When rhombohedral MgZnSe$_2$ in R3m, #160 (at 6 GPa) is calculated with HSE06@PBE, the calculated band gap is 3.03 eV.
When cubic dipotassium telluride in Fm$\bar{3}$m, #225 is calculated with HSE06@PBE, the calculated band gap is 2.86 eV.
When tetragonal Mn$_3$Co$_3$Pt$_2$ in P4mm, #99 (-2% (001) biaxial strain) is calculated with DFT (PBEsol) (remark: not the ground state), the calculated band gap is 0.00 eV.
We ran LAK on orthorhombic NbHfP in Pnma, #62 and found that its calculated band gap is 0.00 eV.
We ran HSE06@PBE on a sheet of Ga$_2$SeS (ε$_{biax}$ = +0.5% in plane) and found that its calculated band gap is 3.14 eV.
We ran DFT (PBE) on rhombohedral Mg$_6$ZnSe$_7$ in R$\bar{3}$m, #166 and found that its calculated band gap is 0.99 eV.
We ran HSE06@PBE on rhombohedral strontium nitride fluoride in R$\bar{3}$m, #166 and found that its calculated band gap is 2.46 eV.
We ran HSE06@PBE on monoclinic dilead trioxide in P2$_1$/c, #14 and found that its calculated band gap is 1.91 eV.